Computed values

Q: What does r2SCAN give for ZnGeTe2 (P4/mmm, tetragonal)?
A: The density is 6.564 g/cm³, the mean distance to the nearest neighbour is 2.913 Å, the lattice constant a is 4.132 Å, the lattice constant c is 5.825 Å and the mean distance from the Ge site to its 6 nearest neighbours is 2.919 Å.

Q: What does PBE give for MgCr4Te8 (R-3m, rhombohedral)?
A: The density is 5.875 g/cm³, the mean distance to the nearest neighbour is 2.742 Å, the lattice constant a is 7.931 Å, the lattice constant c is 19.50 Å and the mean distance from the Te site to its first shell of neighbours is 2.766 Å.